Calculated properties

half-Heusler MgCuBi, (111)-oriented surface, Bi termination above Cu by r2SCAN meta-GGA → vacuum work function 4.84 eV